| Compound | Case | Theory | Remark | Result |
|---|---|---|---|---|
| the aqueous cleavage of the Si-N bond of Si(OH)3-N(CH3)2 (a cluster model of SiCN) by HF with H3O⁺ | 3 further explicit waters, etchant at 1 mol/L, its parts already together, associative path | ωB97M-V/SMD//B3LYP-D4 | this method missed its lab check | relative electronic energy of the pre-reactive complex (separated reactants set to zero) -110.9 kJ mol⁻¹; TS1 electronic energy relative to infinitely separated reactants (Si-F bond forming, H transferring) -100.2 kJ mol⁻¹; Eel(adduct intermediate) − Eel(separated reactants) -157.3 kJ mol⁻¹; relative electronic energy of transition state 2 (Si-N scission and H transfer, separated reactants as zero) -117.7 kJ mol⁻¹; ΔEel(separated reactants → product complex) -211.0 kJ mol⁻¹ |
| Si–C bond-breaking reaction of Si(CH2SiH3)(OH)2-CH2SiH3 (a cluster modeling SiC or SiCO) with HF2⁻ in water | 3 further explicit waters, etchant at 1 mol/L, associative path | ωB97M-V/SMD//B3LYP-D4 | this method missed its lab check | relative electronic energy of the pre-reactive complex (separated reactants set to zero) -49.9 kJ mol⁻¹; ΔE_elec of TS1 (Si-F formation) vs. separated reactants 7.2 kJ mol⁻¹; Eel(adduct intermediate) − Eel(separated reactants) -16.4 kJ mol⁻¹; ΔE‡_elec (separated reactants → TS2, Si–C bond rupture, 3 × H transfer) 84.2 kJ mol⁻¹; ΔEel(separated reactants → product complex) -147.7 kJ mol⁻¹ |
| Si–C bond cleavage by aqueous OH⁻ in the low-k organosilicate cluster model Si(CH3)3-CH3 | 3 further explicit waters, etchant at 1 mol/L, direct path with no adduct | ωB97M-V/SMD//B3LYP-D4 | this method missed its lab check | relative electronic energy of the pre-reactive complex (separated reactants set to zero) -22.2 kJ mol⁻¹; electronic energy of the transition state relative to the separated reactants (Si-O forms, Si-C breaks and 2 H transfers) 105.1 kJ/mol; ΔEel(separated reactants → product complex) -130.2 kJ mol⁻¹ |
| Si–O bond cleavage by HF in the low-k organosilicate cluster model Si(CH3)3-OH in aqueous solution | 3 further explicit waters, etchant at 1 mol/L, direct path with no adduct | ωB97M-V/SMD//B3LYP-D4 | this method missed its lab check | relative electronic energy of the pre-reactive complex (separated reactants set to zero) -28.3 kJ mol⁻¹; electronic energy of the transition state relative to the separated reactants (Si-F forms and Si-O breaks) 56.6 kJ/mol; ΔEel(separated reactants → product complex) -50.0 kJ mol⁻¹ |
| aqueous cleavage of the Ge-Si bond of Ge(OSiH3)3-SiH3 (a cluster model of SiGe under its native oxide) by water | 3 further explicit waters, in pure water, direct path with no adduct | ωB97M-V/SMD//B3LYP-D4 | this method missed its lab check | relative electronic energy of the pre-reactive complex (separated reactants set to zero) -25.9 kJ mol⁻¹; electronic energy of the transition state relative to the separated reactants (Ge-O forms, Ge-Si breaks and H transfer) 141.2 kJ/mol; ΔEel(separated reactants → product complex) -31.5 kJ mol⁻¹ |
| the aqueous cleavage of the Ge-Si bond of GeH2(OH)-SiH3 (a cluster model of SiGe) by F⁻ | 3 further explicit waters, etchant at 1 mol/L, associative path | ωB97M-V/SMD//B3LYP-D4 | this method missed its lab check | relative electronic energy of the pre-reactive complex (separated reactants set to zero) -40.9 kJ mol⁻¹; electronic energy ΔE of the first intermediate (an adduct) with the separated reactants as zero -25.7 kJ mol⁻¹; electronic energy change from the isolated reactants to the second intermediate (bond cleaved, center bearing a new group) 69.4 kJ mol⁻¹; electronic energy of the third intermediate relative to the separated reactants (with the bond broken and a new group on the center) 65.6 kJ/mol; relative electronic energy of the H-transfer transition state TS4 (separated reactants as zero) 79.4 kJ mol⁻¹; ΔEel(separated reactants → product complex) -40.0 kJ mol⁻¹ |
| aqueous cleavage of the Si-O bond of Si(OH)3-OC2H5 (a cluster model of deposited SiO2) by F⁻ | 3 further explicit waters, etchant at 1 mol/L, associative path | ωB97M-V/SMD//B3LYP-D4 | this method missed its lab check | relative electronic energy of the pre-reactive complex (separated reactants set to zero) -62.8 kJ mol⁻¹; ΔE_elec of TS1 (Si-F formation) vs. separated reactants -41.5 kJ mol⁻¹; Eel(adduct intermediate) − Eel(separated reactants) -59.3 kJ mol⁻¹; ΔE‡_elec (separated reactants → TS2, Si–O bond rupture, 2 × H transfer) -3.9 kJ mol⁻¹; ΔEel(separated reactants → product complex) -49.1 kJ mol⁻¹ |
| H3O⁺-promoted hydrolysis of the Ge–O bond of the SiGe oxide model cluster Ge(OH)3-OSiH3 in water | 3 further explicit waters, etchant at 1 mol/L, associative path | ωB97M-V/SMD//B3LYP-D4 | this method missed its lab check; probably too high, as the hydronium must stay beside the bond | relative electronic energy of the pre-reactive complex (separated reactants set to zero) -40.4 kJ mol⁻¹; ΔE_elec of TS1 (Ge-O formation) vs. separated reactants -28.2 kJ mol⁻¹; electronic energy ΔE of the first intermediate (an adduct) with the separated reactants as zero -39.1 kJ mol⁻¹; electronic energy of TS2 (H transfer) relative to the separated reactants -16.5 kJ mol⁻¹; ΔEel(separated reactants → adduct IM2) -22.1 kJ mol⁻¹; electronic energy of TS3 (Ge–O bond cleavage and H transfer) relative to separated reactants -4.6 kJ mol⁻¹ |